Computed values

With HSE, we obtain for GaTlMg₂Li₂O₆ (space group C2) ((001) in-plane biaxial strain of -0.75%) a theoretical minimum direct energy gap of 3.612 eV.
With HSEsol, we obtain for AlB2P3 (space group P3m1) (+1.5% uniaxial strain along [0001]) a theoretical minimum direct energy gap of 2.119 eV.